Relaxed structures from a DFT study of Ti on Si's site next to interstitial F in SiC (P63mc)

They can include metastable forms and reference structures, such as a clean host or a free molecule. Learned potentials proposed many of the starting structures, and made any amorphous part.

A periodic cell (C80FSi79Ti, charge +1), relaxed in HSE06:
161
Lattice="-6.1457 10.6446 0 7.6821 -2.6612 -10.0564 -12.2914 -5.3223 0" pbc="T T T"
Si -1.535 -2.649 -10.051
Si 0.002 0.003 -10.053
Si -1.54 2.649 -10.052
Si -4.597 2.661 -10.053
Si 1.539 2.663 -10.055
Si -3.075 -0.005 -10.05
F -10.742 2.636 -9.162
C -6.137 -5.336 -8.176
C -3.081 -5.339 -8.173
C -7.683 -2.66 -8.173
C -4.615 -2.667 -8.177
C -1.538 -2.66 -8.166
C 1.535 -2.66 -8.17
C 4.627 -2.662 -8.182
C -9.228 0.019 -8.174
C -6.154 0.003 -8.174
C -3.076 -0.002 -8.165
C 0.001 0.001 -8.168
C 3.077 -0.003 -8.169
C -7.699 2.663 -8.168
C -4.61 2.664 -8.17
C -1.536 2.661 -8.167
C 1.536 2.668 -8.167
C -6.149 5.319 -8.17
C -3.073 5.324 -8.181
C 0.008 5.341 -8.18
C -10.755 2.661 -7.743
Si -3.078 -3.551 -7.553
Si -4.619 -0.891 -7.552
Si -1.537 4.439 -7.556
Si -3.071 7.097 -7.557
Si -0.002 -3.553 -7.547
Si -6.152 -3.549 -7.545
Si -7.686 -0.888 -7.544
Si -1.536 -0.885 -7.542
Si 1.534 -0.885 -7.545
Si 4.615 -0.892 -7.545
Si -6.145 1.777 -7.542
Si -3.078 1.775 -7.545
Si 0 1.773 -7.544
Si 3.074 1.775 -7.549
Si -7.684 4.435 -7.532
Si -4.61 4.437 -7.544
Si 1.535 4.445 -7.543
Si -4.609 -6.138 -7.427
Si -9.156 1.74 -7.418
Si -0.063 7.062 -7.427
C -7.669 -6.218 -5.657
C -6.154 -3.553 -5.652
C -3.085 -3.556 -5.666
C -9.219 -3.547 -5.661
C -10.756 -0.869 -5.656
C -7.69 -0.888 -5.651
C -4.626 -0.895 -5.667
C -3.078 1.775 -5.659
C -4.608 4.437 -5.652
C -1.534 4.446 -5.669
C -6.147 7.093 -5.66
C -3.063 7.095 -5.67
C -1.537 -0.885 -5.642
C 1.535 -0.885 -5.644
C -12.31 1.764 -5.572
C -9.196 1.765 -5.564
C -6.147 1.777 -5.649
C 0 1.774 -5.643
C -7.685 4.434 -5.639
C -10.755 4.456 -5.571
Si -1.551 -2.676 -5.064
Si -3.097 -0.006 -5.064
Si 3.091 -0.004 -5.061
Si -1.543 2.678 -5.064
Si 1.542 2.681 -5.061
Si -4.598 7.971 -5.065
Si -6.154 -5.314 -4.999
Si -7.685 -2.661 -5.03
Si -4.618 -2.666 -5.037
Si -12.296 -0.01 -5.003
Si -9.215 -0.01 -4.997
Si -6.153 0 -5.032
Si -0.001 0.001 -5.029
Si -13.839 2.663 -5.004
Si -10.754 2.661 -4.976
Si -7.665 2.667 -4.991
Si -4.61 2.664 -5.03
Si -9.209 5.33 -4.999
Si -6.144 5.322 -5.027
Si -3.071 5.324 -5.039
C -9.175 -5.335 -3.189
C -10.744 -2.616 -3.189
C -3.121 -0.016 -3.193
C -1.545 2.702 -3.193
C -3.067 5.325 -3.152
C -7.719 7.949 -3.193
C -4.576 7.955 -3.194
C -7.685 -2.663 -3.141
C -4.617 -2.667 -3.15
C -12.292 -0.005 -3.128
C -9.219 0.003 -3.123
C -6.161 -0.002 -3.147
C -0.002 -0.001 -3.067
C -13.83 2.664 -3.128
C -10.756 2.658 -3.11
C -7.674 2.668 -3.117
C -4.61 2.662 -3.141
C -12.288 5.322 -3.125
C -9.217 5.316 -3.124
C -6.142 5.323 -3.139
Si -10.609 -4.351 -2.603
Si -1.683 0.967 -2.607
Si -6.148 8.702 -2.609
Si -7.662 -4.433 -2.504
Si -12.291 -1.772 -2.521
Si -9.206 -1.758 -2.503
Si -6.149 -1.775 -2.514
Si -3.085 -1.782 -2.533
Si -13.828 0.887 -2.508
Si -10.756 0.883 -2.495
Si -7.684 0.891 -2.502
Si -4.637 0.886 -2.516
Si -15.361 3.547 -2.521
Si -12.292 3.549 -2.495
Si -9.217 3.544 -2.493
Si -6.141 3.551 -2.499
Si -3.081 3.564 -2.516
Si -10.751 6.207 -2.505
Si -7.688 6.189 -2.505
Si -4.597 6.194 -2.515
Ti -0.001 -0.003 -0.962
C -10.585 -4.337 -0.754
C -1.703 0.981 -0.756
C -6.148 8.672 -0.761
C -12.29 -1.78 -0.633
C -9.209 -1.752 -0.614
C -6.148 -1.775 -0.624
C -13.827 0.888 -0.621
C -10.758 0.885 -0.611
C -7.686 0.894 -0.615
C -4.636 0.882 -0.623
C -12.291 3.548 -0.611
C -9.222 3.54 -0.609
C -15.368 3.552 -0.632
C -6.142 3.551 -0.612
C -3.077 3.565 -0.623
C -13.804 6.206 -0.615
C -10.747 6.207 -0.618
C -7.694 6.189 -0.615
C -4.595 6.197 -0.622
C -9.219 8.869 -0.642
Si -7.682 -2.662 0.001
Si -10.744 -2.646 -0.012
Si -15.361 0.001 0
Si -12.294 -0.001 -0.004
Si -6.161 -0.001 0
Si -3.096 -0.003 -0.021
Si -13.829 2.662 -0.002
Si -4.609 2.66 -0.001
Si -1.543 2.675 -0.015
Si -15.344 5.324 -0.009
Si -10.759 7.981 -0.009
Si -7.694 7.966 -0.019
Si -4.601 7.971 -0.014

A periodic cell (C80FSi79Ti, charge -1), relaxed in HSE06:
161
Lattice="-6.1457 10.6446 0 7.6821 -2.6612 -10.0564 -12.2914 -5.3223 0" pbc="T T T"
Si 0.006 -5.317 -10.054
Si -4.608 -2.664 -10.051
Si -1.532 -2.657 -10.055
Si -6.148 -0.002 -10.051
Si -3.073 -0.001 -10.053
Si 0.001 0.003 -10.055
Si -7.683 2.665 -10.05
Si -4.609 2.661 -10.053
Si -1.533 2.662 -10.053
Si 1.539 2.662 -10.052
Si 0.002 5.321 -10.051
Si 3.07 5.319 -10.055
C -6.247 -5.2 -8.257
C -10.701 2.514 -8.256
C -2.952 -5.252 -8.213
C 1.521 -2.657 -8.174
C 4.533 -2.705 -8.234
C -7.698 -2.641 -8.17
C -4.602 -2.648 -8.167
C -1.526 -2.637 -8.17
C -9.208 -0.021 -8.17
C -6.146 0 -8.167
C -3.073 0.004 -8.169
C -0.003 0.008 -8.171
C 3.051 0.003 -8.175
C -7.666 2.665 -8.166
C -4.606 2.657 -8.168
C -1.538 2.657 -8.169
C 1.536 2.662 -8.168
C -6.118 5.326 -8.17
C -3.072 5.307 -8.171
C -0.007 5.305 -8.171
Ti -4.607 -6.206 -7.555
Si -6.159 -3.517 -7.555
Si -9.198 1.751 -7.554
Si -3.093 7.085 -7.561
Si -3.054 -3.532 -7.544
Si -0.002 -3.543 -7.544
Si -7.686 -0.888 -7.541
Si -4.607 -0.882 -7.541
Si -1.533 -0.874 -7.542
Si 1.531 -0.881 -7.543
Si 4.604 -0.896 -7.542
Si -6.141 1.774 -7.542
Si -3.071 1.774 -7.542
Si 0.001 1.778 -7.543
Si 3.068 1.769 -7.541
Si -7.656 4.448 -7.543
Si -4.599 4.431 -7.543
Si -1.532 4.431 -7.541
Si 1.53 4.436 -7.541
Si -0.01 7.099 -7.539
F -12.302 3.544 -6.904
C -6.149 -3.542 -5.653
C -4.612 -0.886 -5.651
C -1.541 -0.881 -5.651
C -9.214 1.772 -5.653
C -6.146 1.773 -5.652
C -3.077 1.771 -5.651
C -0.003 1.776 -5.65
C -4.605 4.434 -5.652
C -6.146 7.099 -5.652
C -3.081 7.093 -5.661
C -7.749 -6.175 -5.603
C -9.227 -3.543 -5.647
C -3.065 -3.538 -5.648
C -10.755 -0.894 -5.647
C -7.685 -0.887 -5.649
C 1.521 -0.883 -5.648
C -12.296 1.701 -5.601
C -7.667 4.442 -5.646
C -1.541 4.422 -5.647
C -10.704 4.466 -5.508
Si -6.16 -5.314 -5.001
Si -7.684 -2.662 -5.031
Si -4.61 -2.663 -5.034
Si -1.533 -2.655 -5.032
Si -9.221 0.001 -5.031
Si -6.149 0 -5.032
Si -3.078 -0.001 -5.03
Si -0.007 0.003 -5.028
Si 3.042 0.016 -5.002
Si -10.755 2.647 -5
Si -7.683 2.664 -5.033
Si -4.612 2.661 -5.035
Si -1.541 2.656 -5.029
Si 1.536 2.663 -5.03
Si -9.186 5.342 -4.992
Si -6.136 5.326 -5.029
Si -3.069 5.324 -5.035
Si -0.002 5.29 -5.001
Si -4.607 7.986 -5.035
Si -1.545 7.98 -5.02
C -4.615 2.661 -3.155
C -3.071 5.325 -3.15
C -7.68 7.983 -3.151
C -9.232 -5.315 -3.121
C -10.755 -2.66 -3.144
C -7.681 -2.662 -3.144
C -4.61 -2.664 -3.147
C -12.292 -0.015 -3.121
C -9.22 0.002 -3.145
C -6.15 -0.001 -3.147
C -3.078 -0.003 -3.146
C -0.003 0.001 -3.143
C -13.833 2.658 -3.13
C -10.753 2.651 -3.116
C -7.683 2.664 -3.145
C -1.54 2.658 -3.143
C -12.3 5.329 -3.116
C -9.197 5.334 -3.109
C -6.14 5.326 -3.142
C -4.605 7.983 -3.15
Si -10.759 -4.43 -2.506
Si -7.689 -4.432 -2.5
Si -12.29 -1.78 -2.507
Si -9.213 -1.77 -2.521
Si -6.144 -1.775 -2.516
Si -3.071 -1.78 -2.521
Si -13.827 0.882 -2.507
Si -10.756 0.879 -2.501
Si -7.684 0.889 -2.516
Si -4.615 0.889 -2.522
Si -1.541 0.884 -2.512
Si -12.293 3.546 -2.506
Si -15.367 3.551 -2.507
Si -9.216 3.551 -2.505
Si -6.146 3.551 -2.516
Si -3.081 3.551 -2.528
Si -10.751 6.209 -2.506
Si -7.669 6.215 -2.498
Si -4.604 6.211 -2.516
Si -6.144 8.865 -2.526
C -3.091 3.557 -0.652
C -6.145 8.852 -0.65
C -10.75 -4.428 -0.626
C -12.284 -1.774 -0.626
C -9.203 -1.764 -0.64
C -6.139 -1.773 -0.624
C -13.828 0.884 -0.616
C -10.753 0.885 -0.613
C -7.682 0.892 -0.626
C -4.618 0.893 -0.64
C -1.54 0.885 -0.625
C -15.366 3.55 -0.615
C -12.293 3.547 -0.615
C -9.218 3.548 -0.616
C -6.149 3.552 -0.627
C -13.827 6.213 -0.612
C -10.753 6.207 -0.617
C -7.675 6.21 -0.614
C -4.608 6.21 -0.626
C -9.216 8.859 -0.638
Si -10.736 -2.65 -0.009
Si -6.146 0.004 -0.003
Si -3.09 -0.01 -0.018
Si -4.614 2.662 0
Si -1.552 2.681 -0.029
Si -3.078 5.321 0
Si -10.75 7.981 0.001
Si -6.135 10.623 -0.028

A periodic cell (C80FSi79Ti, charge +1), relaxed in DD-r2SCAN (15.1% exact exchange):
161
Lattice="-6.1389 10.6329 0 7.6736 -2.6582 -10.0476 -12.2778 -5.3164 0" pbc="T T T"
Si -1.532 -2.646 -10.044
Si -3.071 -0.004 -10.042
Si 0.002 0.003 -10.046
Si -1.537 2.647 -10.045
Si -4.592 2.658 -10.045
F -10.727 2.636 -9.156
C -6.129 -5.33 -8.17
C -3.077 -5.333 -8.168
C -7.674 -2.657 -8.168
C -4.609 -2.664 -8.172
C -1.536 -2.657 -8.161
C 1.534 -2.657 -8.165
C 4.622 -2.659 -8.176
C -9.217 0.019 -8.168
C -6.146 0.003 -8.168
C -3.071 -0.002 -8.16
C 0.001 0.002 -8.163
C 3.074 -0.003 -8.164
C -7.69 2.66 -8.163
C -4.605 2.661 -8.165
C -1.534 2.658 -8.162
C 1.535 2.665 -8.162
C -6.142 5.314 -8.165
C -3.068 5.318 -8.175
C 0.009 5.336 -8.174
C -10.742 2.658 -7.732
Si -1.534 4.434 -7.551
Si -3.067 7.089 -7.552
Si -6.144 -3.545 -7.54
Si -3.074 -3.546 -7.547
Si -0.001 -3.548 -7.542
Si -7.677 -0.887 -7.539
Si -4.613 -0.89 -7.546
Si -1.533 -0.883 -7.537
Si 1.533 -0.884 -7.541
Si 4.611 -0.89 -7.54
Si -6.138 1.775 -7.537
Si -3.074 1.773 -7.54
Si 0.001 1.771 -7.539
Si 3.071 1.774 -7.544
Si -7.675 4.43 -7.527
Si -4.604 4.432 -7.539
Si 1.534 4.441 -7.538
Si -4.603 -6.131 -7.422
Si -9.145 1.739 -7.413
Si -0.062 7.055 -7.423
C -7.66 -6.211 -5.654
C -3.081 -3.552 -5.662
C -9.208 -3.542 -5.658
C -10.744 -0.868 -5.652
C -4.62 -0.894 -5.663
C -3.073 1.773 -5.656
C -1.531 4.441 -5.665
C -6.14 7.085 -5.657
C -3.059 7.088 -5.666
C -6.146 -3.549 -5.649
C -7.681 -0.886 -5.648
C -1.535 -0.884 -5.639
C 1.534 -0.884 -5.641
C -12.296 1.762 -5.57
C -9.185 1.764 -5.562
C -6.139 1.775 -5.645
C 0.001 1.772 -5.64
C -7.676 4.429 -5.636
C -4.603 4.433 -5.649
C -10.742 4.452 -5.569
Si -1.549 -2.672 -5.061
Si -3.092 -0.005 -5.06
Si 3.088 -0.003 -5.058
Si -1.541 2.675 -5.06
Si 1.541 2.678 -5.057
Si -4.592 7.962 -5.061
Si -6.146 -5.308 -4.997
Si -7.676 -2.658 -5.028
Si -4.612 -2.662 -5.034
Si -12.282 -0.01 -5.001
Si -9.204 -0.01 -4.994
Si -6.146 0 -5.029
Si 0 0.001 -5.027
Si -13.823 2.661 -5.001
Si -10.741 2.658 -4.972
Si -7.656 2.664 -4.989
Si -4.604 2.661 -5.027
Si -9.199 5.324 -4.996
Si -6.136 5.316 -5.024
Si -3.067 5.319 -5.036
C -9.164 -5.328 -3.188
C -10.731 -2.614 -3.188
C -3.117 -0.014 -3.192
C -1.543 2.699 -3.191
C -3.063 5.32 -3.151
C -7.709 7.941 -3.192
C -4.571 7.947 -3.192
C -7.675 -2.659 -3.14
C -4.611 -2.664 -3.149
C -12.278 -0.004 -3.127
C -9.208 0.003 -3.123
C -6.153 -0.002 -3.146
C -0.001 0 -3.066
C -13.814 2.661 -3.128
C -10.744 2.656 -3.109
C -7.665 2.665 -3.117
C -4.604 2.66 -3.14
C -12.274 5.316 -3.124
C -9.206 5.31 -3.124
C -6.135 5.317 -3.138
Si -10.596 -4.345 -2.601
Si -1.68 0.966 -2.605
Si -6.14 8.693 -2.606
Si -7.652 -4.428 -2.504
Si -12.277 -1.769 -2.521
Si -9.195 -1.755 -2.503
Si -6.142 -1.772 -2.513
Si -3.08 -1.779 -2.533
Si -13.812 0.886 -2.507
Si -10.744 0.882 -2.495
Si -7.675 0.891 -2.501
Si -4.631 0.886 -2.516
Si -15.343 3.544 -2.521
Si -12.278 3.545 -2.495
Si -9.206 3.541 -2.492
Si -6.134 3.548 -2.499
Si -3.077 3.561 -2.516
Si -10.738 6.2 -2.504
Si -7.679 6.182 -2.505
Si -4.591 6.188 -2.514
Ti 0 -0.003 -0.958
C -10.57 -4.331 -0.756
C -1.703 0.981 -0.757
C -6.141 8.661 -0.762
C -12.276 -1.777 -0.635
C -6.141 -1.772 -0.625
C -9.198 -1.749 -0.615
C -13.811 0.888 -0.622
C -10.745 0.884 -0.613
C -7.677 0.893 -0.617
C -4.63 0.881 -0.625
C -15.35 3.549 -0.634
C -12.277 3.544 -0.612
C -9.211 3.537 -0.61
C -6.135 3.548 -0.614
C -3.073 3.561 -0.624
C -13.788 6.199 -0.617
C -10.735 6.201 -0.62
C -7.685 6.182 -0.617
C -4.589 6.191 -0.623
C -9.208 8.86 -0.643
Si -7.673 -2.659 -0.001
Si -10.732 -2.643 -0.014
Si -15.344 0.002 -0.001
Si -12.28 -0.001 -0.005
Si -6.153 0 -0.002
Si -3.091 -0.002 -0.022
Si -13.813 2.66 -0.003
Si -4.603 2.657 -0.003
Si -1.541 2.672 -0.016
Si -15.327 5.319 -0.011
Si -6.136 5.318 0
Si -10.746 7.973 -0.01
Si -7.685 7.958 -0.02
Si -4.595 7.963 -0.016

A periodic cell (C80FSi79Ti, charge -1), relaxed in DD-r2SCAN (15.1% exact exchange):
161
Lattice="-6.1389 10.6329 0 7.6736 -2.6582 -10.0476 -12.2778 -5.3164 0" pbc="T T T"
Si 0.006 -5.312 -10.045
Si -4.604 -2.662 -10.042
Si -1.53 -2.655 -10.046
Si -6.142 -0.003 -10.042
Si -3.07 -0.001 -10.044
Si 0 0.003 -10.046
Si -7.675 2.662 -10.041
Si -4.605 2.657 -10.043
Si -1.532 2.658 -10.043
Si 1.536 2.658 -10.043
Si -3.065 5.313 -10.046
Si 0.001 5.315 -10.042
Si 3.066 5.312 -10.046
C -6.241 -5.193 -8.251
C -2.947 -5.246 -8.207
C 1.518 -2.655 -8.167
C 4.525 -2.704 -8.229
C -7.69 -2.639 -8.164
C -4.597 -2.646 -8.16
C -1.525 -2.634 -8.163
C -9.199 -0.021 -8.163
C -6.14 -0.001 -8.16
C -3.07 0.004 -8.161
C -0.004 0.007 -8.164
C 3.048 0.001 -8.168
C -10.688 2.509 -8.25
C -7.658 2.661 -8.159
C -4.601 2.653 -8.161
C -1.537 2.653 -8.161
C 1.534 2.658 -8.162
C -6.112 5.319 -8.163
C -3.07 5.3 -8.164
C -0.008 5.3 -8.164
Si -3.09 7.077 -7.555
Ti -4.601 -6.199 -7.548
Si -6.153 -3.514 -7.549
Si -3.051 -3.529 -7.538
Si -0.002 -3.539 -7.537
Si -7.678 -0.888 -7.534
Si -4.603 -0.882 -7.535
Si -1.532 -0.874 -7.535
Si 1.53 -0.881 -7.536
Si 4.602 -0.898 -7.535
Si -9.189 1.748 -7.548
Si -6.135 1.771 -7.535
Si -3.068 1.771 -7.535
Si 0 1.775 -7.536
Si 3.064 1.766 -7.535
Si -7.649 4.443 -7.537
Si -4.595 4.425 -7.536
Si -1.531 4.426 -7.535
Si 1.528 4.431 -7.535
Si -0.011 7.094 -7.532
F -12.293 3.537 -6.908
C -3.078 7.085 -5.656
C -7.741 -6.169 -5.597
C -9.217 -3.54 -5.642
C -6.143 -3.539 -5.648
C -3.062 -3.535 -5.644
C -10.743 -0.893 -5.642
C -7.677 -0.887 -5.644
C -4.608 -0.885 -5.646
C -1.54 -0.881 -5.646
C 1.519 -0.883 -5.643
C -12.283 1.7 -5.595
C -9.205 1.769 -5.648
C -6.14 1.771 -5.647
C -3.074 1.768 -5.646
C -0.003 1.773 -5.645
C -7.66 4.436 -5.641
C -4.601 4.429 -5.647
C -1.54 4.417 -5.642
C -6.14 7.091 -5.647
C -10.695 4.459 -5.502
Si -6.154 -5.309 -4.995
Si -7.677 -2.66 -5.026
Si -4.606 -2.661 -5.029
Si -1.533 -2.654 -5.028
Si -9.212 0.001 -5.027
Si -6.143 -0.001 -5.027
Si -3.075 -0.001 -5.025
Si -0.007 0.002 -5.024
Si 3.039 0.014 -4.998
Si -10.744 2.643 -4.995
Si -7.675 2.661 -5.028
Si -4.607 2.657 -5.03
Si -1.54 2.653 -5.024
Si 1.534 2.659 -5.025
Si -9.178 5.334 -4.988
Si -6.131 5.319 -5.024
Si -3.067 5.318 -5.03
Si -0.003 5.285 -4.997
Si -4.603 7.976 -5.031
Si -1.544 7.97 -5.014
C -4.61 2.657 -3.152
C -9.223 -5.31 -3.118
C -10.743 -2.658 -3.142
C -7.674 -2.66 -3.142
C -4.606 -2.662 -3.144
C -12.279 -0.016 -3.118
C -9.21 0.002 -3.143
C -6.144 -0.002 -3.145
C -3.075 -0.003 -3.144
C -0.004 0 -3.14
C -10.742 2.647 -3.113
C -13.818 2.654 -3.126
C -7.675 2.66 -3.142
C -1.539 2.655 -3.141
C -12.287 5.322 -3.113
C -9.188 5.327 -3.107
C -6.134 5.319 -3.14
C -3.069 5.318 -3.147
C -7.672 7.973 -3.148
C -4.601 7.974 -3.147
Si -10.747 -4.426 -2.504
Si -7.681 -4.428 -2.498
Si -12.277 -1.779 -2.504
Si -9.204 -1.769 -2.519
Si -6.138 -1.774 -2.513
Si -3.069 -1.779 -2.518
Si -13.812 0.881 -2.505
Si -10.745 0.877 -2.498
Si -7.676 0.887 -2.514
Si -4.61 0.887 -2.519
Si -1.54 0.882 -2.51
Si -15.351 3.546 -2.504
Si -12.281 3.542 -2.502
Si -9.207 3.546 -2.502
Si -6.14 3.546 -2.514
Si -3.078 3.546 -2.525
Si -10.74 6.201 -2.503
Si -7.662 6.207 -2.496
Si -4.6 6.203 -2.513
Si -6.138 8.854 -2.524
C -3.088 3.553 -0.652
C -10.739 -4.423 -0.626
C -12.271 -1.773 -0.626
C -9.193 -1.763 -0.64
C -6.133 -1.771 -0.624
C -13.814 0.883 -0.615
C -10.742 0.883 -0.613
C -7.674 0.891 -0.625
C -4.614 0.891 -0.64
C -1.539 0.883 -0.624
C -15.349 3.545 -0.615
C -12.28 3.542 -0.614
C -9.208 3.544 -0.615
C -6.143 3.547 -0.626
C -13.813 6.206 -0.612
C -10.742 6.2 -0.616
C -7.668 6.202 -0.613
C -4.604 6.202 -0.625
C -9.207 8.848 -0.638
C -6.139 8.842 -0.65
Si -10.724 -2.648 -0.009
Si -6.14 0.004 -0.003
Si -3.088 -0.012 -0.018
Si -4.609 2.659 0
Si -1.55 2.678 -0.029
Si -3.076 5.315 0
Si -6.129 10.61 -0.027

A periodic cell (C80FSi79Ti, charge +1), relaxed in r2SCAN:
161
Lattice="-6.1558 10.6621 0 7.6947 -2.6655 -10.0771 -12.3115 -5.3311 0" pbc="T T T"
Si -1.536 -2.653 -10.073
Si -3.08 -0.004 -10.072
Si 0.002 0.003 -10.075
Si -4.604 2.666 -10.074
Si -1.542 2.654 -10.074
F -10.756 2.64 -9.186
C -6.146 -5.345 -8.194
C -3.085 -5.347 -8.192
C -7.695 -2.664 -8.192
C -4.622 -2.671 -8.196
C -1.54 -2.664 -8.185
C 1.538 -2.665 -8.19
C 4.635 -2.666 -8.2
C -9.243 0.019 -8.192
C -6.163 0.003 -8.192
C -3.08 -0.001 -8.184
C 0.001 0.002 -8.187
C 3.083 -0.003 -8.189
C -7.712 2.668 -8.187
C -4.617 2.668 -8.189
C -1.538 2.666 -8.186
C 1.539 2.673 -8.186
C -6.159 5.328 -8.189
C -3.077 5.333 -8.2
C 0.009 5.35 -8.198
C -10.772 2.666 -7.748
Si -6.161 -3.554 -7.562
Si -3.082 -3.556 -7.57
Si -0.001 -3.558 -7.564
Si -7.698 -0.889 -7.561
Si -4.625 -0.892 -7.568
Si -1.538 -0.886 -7.559
Si 1.537 -0.887 -7.563
Si 4.623 -0.893 -7.562
Si -6.154 1.78 -7.56
Si -3.082 1.778 -7.562
Si 0.001 1.776 -7.561
Si 3.079 1.779 -7.566
Si -4.617 4.444 -7.561
Si -1.539 4.446 -7.573
Si 1.538 4.453 -7.56
Si -3.076 7.108 -7.574
Si -7.696 4.442 -7.55
Si -4.616 -6.148 -7.445
Si -9.17 1.744 -7.435
Si -0.062 7.074 -7.445
C -7.681 -6.228 -5.67
C -9.233 -3.552 -5.675
C -6.163 -3.558 -5.666
C -3.089 -3.561 -5.679
C -10.773 -0.87 -5.669
C -7.702 -0.889 -5.664
C -4.632 -0.896 -5.68
C -1.54 -0.887 -5.656
C 1.538 -0.887 -5.659
C -6.156 1.78 -5.662
C -3.082 1.778 -5.673
C 0.001 1.777 -5.657
C -7.697 4.442 -5.652
C -4.616 4.445 -5.666
C -1.536 4.453 -5.682
C -6.157 7.105 -5.673
C -3.068 7.107 -5.683
C -12.33 1.767 -5.586
C -9.21 1.768 -5.578
C -10.772 4.464 -5.585
Si -1.553 -2.679 -5.075
Si -3.1 -0.005 -5.075
Si 3.096 -0.003 -5.072
Si -1.545 2.682 -5.075
Si 1.545 2.685 -5.071
Si -3.075 5.333 -5.05
Si -4.605 7.984 -5.076
Si -6.163 -5.322 -5.011
Si -7.697 -2.665 -5.042
Si -4.624 -2.67 -5.048
Si -12.316 -0.01 -5.015
Si -9.229 -0.01 -5.009
Si -6.162 0 -5.044
Si 0 0.001 -5.042
Si -13.861 2.668 -5.016
Si -10.771 2.666 -4.987
Si -7.677 2.672 -5.003
Si -4.616 2.668 -5.042
Si -9.224 5.339 -5.011
Si -6.153 5.331 -5.039
C -9.19 -5.343 -3.197
C -4.623 -2.671 -3.158
C -10.761 -2.621 -3.197
C -6.17 -0.002 -3.155
C -3.125 -0.015 -3.201
C -1.547 2.706 -3.201
C -3.072 5.334 -3.161
C -7.73 7.963 -3.201
C -4.584 7.969 -3.202
C -7.696 -2.666 -3.15
C -12.312 -0.004 -3.136
C -9.233 0.003 -3.132
C -0.001 0 -3.079
C -13.853 2.668 -3.137
C -10.773 2.663 -3.118
C -7.686 2.672 -3.126
C -4.617 2.667 -3.15
C -12.308 5.331 -3.134
C -9.231 5.325 -3.133
C -6.152 5.332 -3.147
Si -10.626 -4.358 -2.608
Si -1.684 0.968 -2.612
Si -6.157 8.717 -2.614
Si -7.673 -4.44 -2.511
Si -12.311 -1.774 -2.528
Si -9.22 -1.76 -2.51
Si -6.158 -1.777 -2.521
Si -3.089 -1.784 -2.54
Si -13.85 0.888 -2.514
Si -10.773 0.885 -2.502
Si -7.696 0.893 -2.509
Si -4.644 0.888 -2.523
Si -15.386 3.553 -2.528
Si -12.312 3.555 -2.502
Si -9.231 3.551 -2.5
Si -6.15 3.557 -2.506
Si -3.086 3.57 -2.523
Si -10.768 6.217 -2.512
Si -7.7 6.199 -2.512
Si -4.604 6.205 -2.522
Ti 0 -0.003 -0.965
C -10.596 -4.341 -0.758
C -1.71 0.986 -0.759
C -6.158 8.68 -0.764
C -12.31 -1.782 -0.636
C -9.223 -1.753 -0.617
C -6.158 -1.777 -0.627
C -13.849 0.89 -0.624
C -10.775 0.886 -0.615
C -7.698 0.896 -0.619
C -4.644 0.883 -0.626
C -9.236 3.547 -0.613
C -15.393 3.559 -0.636
C -12.31 3.554 -0.614
C -6.152 3.557 -0.616
C -3.081 3.571 -0.626
C -13.825 6.216 -0.618
C -10.764 6.218 -0.622
C -7.707 6.199 -0.619
C -4.601 6.207 -0.625
C -9.233 8.884 -0.645
Si -10.761 -2.65 -0.014
Si -7.694 -2.666 0
Si -15.386 0.002 -0.001
Si -12.314 0 -0.005
Si -6.17 0 -0.002
Si -3.099 -0.002 -0.022
Si -13.851 2.667 -0.003
Si -4.616 2.665 -0.003
Si -1.545 2.679 -0.016
Si -15.37 5.334 -0.011
Si -6.153 5.333 0
Si -10.776 7.995 -0.01
Si -7.706 7.98 -0.02
Si -4.608 7.985 -0.016
